orthorhombic Pt$_{4}$RhW (Pmmm) by DFT-r2SCAN → ε′(633 nm) -9.4, absorptive part ε$_{2}$ of the complex permittivity for 633 nm light 42
cubic RuFe$_{4}$Nb (F$\bar{4}$3m) by DFT-r2SCAN → average Bader volume of Nb 13.8 Å^3, average Bader volume of Fe 11.8 Å^3, average Bader volume of Ru 17.8 Å^3